AsBr6La6Sb2 [P-31m]
functional: r2SCAN+D3(BJ)
D<sub>calc</sub>: 5.316 g/cc
mean NN distance: 3.070 Å
a-axis length: 7.668 Å
unit-cell parameter c: 10.01 Å
mean bond length at the Sb site for 6-fold coordination: 3.153 Å
mean bond length at the As site for 6-fold coordination: 3.034 Å